First-principles data

Calculations on an O vacancy in the near-interface region of amorphous SiO₂ on a single MoS₂ layer (distance to interface 2 = 7.3 Å, in a-SiO₂, Si coordination number 2) with HSE06+D3(BJ) (remark: one site in one model; not converged with the cell's size; this method missed its lab check; includes rebonding) yield a mass-weighted structural difference between the equilibrium geometries in charge states +2 and 0 of 32.9 amu^½ Å.
Calculations on an O vacancy near the interface of HfO2/SiO2 on Si(001) (model 2) (3.7 Å inside the amorphous HfO₂ layer from interface 3 (second SiO₂/HfO₂ boundary), 3 Hf neighbours bonded) with HSE06 hybrid DFT (remark: one site in one model; one charge is only metastable; a lower structure may be missing; this method missed its lab check; includes rebonding) yield a mass-weighted structural difference between the equilibrium geometries in charge states +2 and 0 of 16.7 amu^½ Å.
With HSE06 hybrid DFT, we obtain for a complex of substitutional nitrogen on the oxygen site and the zinc vacancy (N(O)–V(Zn)) in monoclinic InGaZnO₄ (P2/m, no. 10) (cation-ordered model, O sublattice site surrounded by 2 Ga + 2 Zn at 2.03 Å on average, spin moment 0 μB at charge -1 and 1 μB at charge -2, higher-energy local minimum at charge -1) (remark: one charge is never the lowest (negative U); a lower electronic state was found) a generalised configuration coordinate offset ΔQ between the -1 and -2 charge states of 2.12 amu^½ Å and a largest atomic displacement between the -1 and -2 charge states of 0.11 Å.
With HISS, we obtain for substitutional palladium on the aluminum site (Pd(Al)) in AlN (total magnetic moment 1 μB for q = +2 and 2 μB for q = +1) a generalised configuration coordinate offset ΔQ between the +2 and +1 charge states of 1.00 amu^½ Å and a largest atomic displacement between the +2 and +1 charge states of 0.11 Å.
Calculations on substitutional carbon on the oxygen site (C(O)) in corundum (Al₂O₃) (total magnetic moment 0 μB for q = +4 and 1 μB for q = +3) with DD-r2SCAN (remark: it has rearranged away from the named sites; the same atoms are lower as another defect; an unsure charge correction) yield a generalised configuration coordinate offset ΔQ between the +4 and +3 charge states of 1.96 amu^½ Å and a largest atomic displacement between the +4 and +3 charge states of 0.28 Å.
With DD-r2SCAN, we obtain for substitutional vanadium on the aluminum site in rhombohedral LaAlO₃ (total magnetic moment 2 μB for q = 0 and 3 μB for q = -1) a generalised configuration coordinate offset ΔQ between the 0 and -1 charge states of 1.72 amu^½ Å and a largest atomic displacement between the 0 and -1 charge states of 0.07 Å.
Calculations on C on Si's site next to C on Si's site in diamond cubic Si (Fd-3m) (net spin 0 μB at charge 0 and 1 μB at charge -1) with DD-r2SCAN (remark: the spin is unsure; may be a broken-symmetry spin state; the pair isn't bound at some charges) yield a generalised configuration coordinate offset ΔQ between the 0 and -1 charge states of 0.79 amu^½ Å and a largest atomic displacement between the 0 and -1 charge states of 0.09 Å.
Calculations on an extra oxygen atom in an interstitial position near the boundary between HfO₂ (amorphous) and WSe₂ (monolayer) (distance to interface 2 = 6.8 Å, in a-HfO₂, local coordination 2 Hf + 1 O at q = 0, 3 Hf at q = -2) with HSE06+D3(BJ) (remark: one site in one model; one charge is only metastable; its depth differs with its charge; this method missed its lab check; includes rebonding) yield a mass-weighted structural difference between the equilibrium geometries in charge states 0 and -2 of 17.5 amu^½ Å.
With HISS, we obtain for a vacancy of O next to a vacancy of O in monoclinic HfO2 (P21/c) (on the O site with 3 Hf neighbours at a mean 2.08 Å and the O site with 3 Hf neighbours at a mean 2.08 Å, net spin 1 μB at charge +3 and 0 μB at charge +2) (remark: the pair isn't bound at some charges) a generalised configuration coordinate offset ΔQ between the +3 and +2 charge states of 3.54 amu^½ Å and a largest atomic displacement between the +3 and +2 charge states of 0.22 Å.
Calculations on interstitial F near the a-Al₂O₃/a-InGaZn₄O₇ interface (distance to interface 1 = 0.1 Å, in a-Al₂O₃, local coordination 1 Al + 1 Zn at q = +1, 2 Al at q = -1) with HSE06 hybrid DFT (remark: one site in one model; a metastable level; the glass itself may hold the carrier; includes a wider rearrangement of the stack; involves a charge at which the stack's own anions bond to each other; the defect moves or rebonds away from this site; not converged with the cell's size; this method missed its lab check; includes rebonding) yield a mass-weighted structural difference between the equilibrium geometries in charge states +1 and 0 of 12.6 amu^½ Å.
Calculations on substitutional mercury on the tin site (Hg(Sn)) in rutile SnO₂ (total magnetic moment 1 μB for q = +1 and 2 μB for q = 0) with HISS yield a generalised configuration coordinate offset ΔQ between the +1 and 0 charge states of 1.72 amu^½ Å and a largest atomic displacement between the +1 and 0 charge states of 0.14 Å.
With HSE06 hybrid DFT, we obtain for interstitial H near the interface of amorphous HfO2 on amorphous Al2O3 (1.0 Å into the amorphous Al2O3 from interface 1, bonded to 1 O at charge +1, bonded to 1 Al + 1 Hf at charge -1) (remark: one site in one model; this method missed its lab check; includes rebonding) a mass-weighted structural difference between the equilibrium geometries in charge states +1 and -1 of 10.9 amu^½ Å.
Calculations on substitutional phosphorus on the silicon site (P(Si)) in sinoite (Si₂N₂O) (total magnetic moment 1 μB for q = 0 and 0 μB for q = -1) with r2SCAN meta-GGA (remark: one charge is never the lowest (negative U); it has rearranged away from the named sites) yield a generalised configuration coordinate offset ΔQ between the 0 and -1 charge states of 7.01 amu^½ Å and a largest atomic displacement between the 0 and -1 charge states of 1.04 Å.
With HISS, we obtain for substitutional antimony on the hafnium site (Sb(Hf)) in hafnon (HfSiO₄) (total magnetic moment 0 μB for q = -3 and 1 μB for q = -4) (remark: one charge is never the lowest (negative U)) a generalised configuration coordinate offset ΔQ between the -3 and -4 charge states of 3.90 amu^½ Å and a largest atomic displacement between the -3 and -4 charge states of 0.29 Å.
With HSE06 hybrid DFT, we obtain for interstitial H in h-BN (P63/mmc) (net spin 1 μB at charge 0 and 0 μB at charge -1) (remark: one charge is never the lowest (negative U)) a generalised configuration coordinate offset ΔQ between the 0 and -1 charge states of 1.61 amu^½ Å and a largest atomic displacement between the 0 and -1 charge states of 0.22 Å.
Calculations on a complex of substitutional scandium on the hafnium site and the oxygen vacancy (Sc(Hf)–V(O)) in ordered Hf₀.₅Zr₀.₅O₂ (Pc, no. 7) (O site, 2 Hf + 2 Zr neighbours at a mean 2.19 Å, net moment 1 μB at charge 0 and 0 μB at charge -1, metastable form at charge 0) with r2SCAN meta-GGA yield a generalised configuration coordinate offset ΔQ between the 0 and -1 charge states of 2.31 amu^½ Å and a largest atomic displacement between the 0 and -1 charge states of 0.11 Å.
With DD-r2SCAN, we obtain for selenium at a substitutional site (Se(C)) in cubic C (Fd3̄m, no. 227) (total spin moment of 1 μB in the -1 charge state and 0 μB in the -2 charge state, with a metastable structure in the -1 charge state) a generalised configuration coordinate offset ΔQ between the -1 and -2 charge states of 1.87 amu^½ Å and a largest atomic displacement between the -1 and -2 charge states of 0.29 Å.
With r2SCAN meta-GGA, we obtain for substitutional molybdenum on the gallium site (Mo(Ga)) in GaP (total magnetic moment 1 μB for q = 0 and 0 μB for q = -1) a generalised configuration coordinate offset ΔQ between the 0 and -1 charge states of 0.91 amu^½ Å and a largest atomic displacement between the 0 and -1 charge states of 0.03 Å.
Calculations on the yttrium vacancy (V(Y)) in C-type Y₂O₃ (on Y bonded to 6 O at 2.28 Å on average, magnetization 2 μB per cell at charge +1 and 1 μB per cell at charge 0) with r2SCAN meta-GGA yield a generalised configuration coordinate offset ΔQ between the +1 and 0 charge states of 1.19 amu^½ Å and a largest atomic displacement between the +1 and 0 charge states of 0.05 Å.
With HISS, we obtain for substitutional titanium on the zirconium site (Ti(Zr)) in monoclinic ZrO₂ (P2₁/c, no. 14) (total magnetic moment 2 μB for q = +2 and 1 μB for q = +1) (remark: the same atoms are lower as another defect) a generalised configuration coordinate offset ΔQ between the +2 and +1 charge states of 2.79 amu^½ Å and a largest atomic displacement between the +2 and +1 charge states of 0.17 Å.
With HSE06 hybrid DFT, we obtain for a complex of a hydrogen interstitial and a hydrogen interstitial (Hᵢ–Hᵢ) in beta-Si₃N₄ (total magnetic moment 0 μB for q = +2 and 1 μB for q = +1) (remark: one charge is never the lowest (negative U); the pair isn't bound at some charges) a generalised configuration coordinate offset ΔQ between the +2 and +1 charge states of 1.95 amu^½ Å and a largest atomic displacement between the +2 and +1 charge states of 1.41 Å.
With r2SCAN meta-GGA, we obtain for substitutional gold on the zinc site (Au(Zn)) in zinc blende ZnS (total magnetic moment 2 μB for q = +1 and 1 μB for q = 0) a generalised configuration coordinate offset ΔQ between the +1 and 0 charge states of 2.94 amu^½ Å and a largest atomic displacement between the +1 and 0 charge states of 0.17 Å.
With r2SCAN meta-GGA, we obtain for substitutional tungsten on the silicon site (W(Si)) in 3C-SiC (F4̄3m, no. 216) (total magnetic moment 0 μB for q = +2 and 1 μB for q = +1) a generalised configuration coordinate offset ΔQ between the +2 and +1 charge states of 0.56 amu^½ Å and a largest atomic displacement between the +2 and +1 charge states of 0.04 Å.
Calculations on an interstitial Ge defect in the near-interface region of a HfO₂/SiO₂/Si₀.₇₅Ge₀.₂₅(001) stack with the Si₀.₇₅Ge₀.₂₅ strained to match Si (0.9 Å into the Si0.75Ge0.25 from interface 4, the lower (001) face of Si0.75Ge0.25 against SiO2, bonded to 3 O at charge +2, bonded to 2 Si at charge -1) with HSE06 hybrid DFT (remark: one site in one model; one charge is only metastable; this method missed its lab check) yield a mass-weighted structural difference between the equilibrium geometries in charge states +1 and 0 of 3.3 amu^½ Å.
With HISS, we obtain for the titanium vacancy (V(Ti)) in antiferrodistortive SrTiO₃ (total spin moment of 0 μB in the 0 charge state and 1 μB in the -1 charge state, with a metastable structure in the 0 charge state) (remark: a lower electronic state was found; one charge is never the lowest (negative U); depends on the cell's size; may include a distortion of the host itself) a generalised configuration coordinate offset ΔQ between the 0 and -1 charge states of 4.30 amu^½ Å and a largest atomic displacement between the 0 and -1 charge states of 0.57 Å.
Calculations on substitutional selenium on the oxygen site (Se(O)) in bixbyite In₂O₃ (Ia3̄, no. 206) (total magnetic moment 1 μB for q = +1 and 0 μB for q = 0) with r2SCAN meta-GGA (remark: one charge is never the lowest (negative U)) yield a generalised configuration coordinate offset ΔQ between the +1 and 0 charge states of 3.72 amu^½ Å and a largest atomic displacement between the +1 and 0 charge states of 0.26 Å.
With HSE06 hybrid DFT, we obtain for an N vacancy near the pseudomorphic Al₀.₅Ga₀.₅N/GaN(0001) interface (3.6 Å into GaN from interface 2, N-face GaN (0001̄) / Al₀.₅Ga₀.₅N, 4-fold Ga coordination) (remark: one site in one model; this method missed its lab check) a mass-weighted structural difference between the equilibrium geometries in charge states +3 and +1 of 7.7 amu^½ Å.
Calculations on a complex of substitutional calcium on the gallium site and substitutional manganese on the gallium site (Ca(Ga)–Mn(Ga)) in GaN (total magnetic moment 3 μB for q = 0 and 4 μB for q = -1) with r2SCAN meta-GGA yield a generalised configuration coordinate offset ΔQ between the 0 and -1 charge states of 1.19 amu^½ Å and a largest atomic displacement between the 0 and -1 charge states of 0.13 Å.
With DD-r2SCAN, we obtain for a complex of substitutional carbon on the oxygen site and a lithium interstitial (C(O)–Liᵢ) in alpha-quartz SiO₂ (P3₂21, no. 154) (total spin moment of 1 μB in the +2 charge state and 2 μB in the +1 charge state, with a metastable structure in the +1 charge state) (remark: one charge is never the lowest (negative U); the pair isn't bound at some charges) a generalised configuration coordinate offset ΔQ between the +2 and +1 charge states of 9.53 amu^½ Å and a largest atomic displacement between the +2 and +1 charge states of 1.07 Å.
Calculations on interstitial oxygen near the SiO₂-on-Si₀.₇₅Ge₀.₂₅(001) interface, Si₀.₇₅Ge₀.₂₅ strained to Si (1.8-Å depth in Si₀.₇₅Ge₀.₂₅ relative to interface 1, 2 Si first neighbours at q = 0 versus 2 at q = -2) with HSE06 hybrid DFT (remark: one site in one model; one charge is only metastable; its rebonding leaves an atom further out short of a bond; its depth differs with its charge; this method missed its lab check; includes rebonding) yield a mass-weighted structural difference between the equilibrium geometries in charge states -1 and -2 of 3.0 amu^½ Å.
Calculations on substitutional silver on the silicon site (Ag(Si)) in zinc blende Si₀.₅Ge₀.₅ (chemically ordered alloy, total spin moment of 2 μ_B in the +1 charge state and 1 μ_B in the 0 charge state) with HISS (remark: the spin is unsure) yield a generalised configuration coordinate offset ΔQ between the +1 and 0 charge states of 1.73 amu^½ Å and a largest atomic displacement between the +1 and 0 charge states of 0.08 Å.
With HISS, we obtain for N on S's site in 2H-WS2 (P63/mmc) (net spin 1 μB at charge 0 and 0 μB at charge -1) a generalised configuration coordinate offset ΔQ between the 0 and -1 charge states of 0.60 amu^½ Å and a largest atomic displacement between the 0 and -1 charge states of 0.03 Å.